Crystal & System & Theory & Remark & Result \\
\hline
−3.0% biaxially strained clean GaN(10$\bar{1}$0) & neutral O atom on N's site, 1.24 nm² cell & RPBE//r2SCAN+rVV10 & r2SCAN+rVV10 missed its lab check; includes a rearrangement of the surface; the reference has a trapped carrier, so it depends on that one's depth & segregation energy from the sixth atomic layer to the second atomic layer (negative if favourable) -0.49 eV \\
H-covered GaN(0001)-2×2 with N adatoms & neutral C atom on N's site, 1.05 nm² cell & r2SCAN+rVV10 & this method missed its lab check; the polar slab has an unscreened field & segregation energy from the sixth atomic layer to the second atomic layer (negative if favourable) -0.91 eV; segregation energy from the sixth atomic layer to the fourth atomic layer (negative if favourable) -0.08 eV \\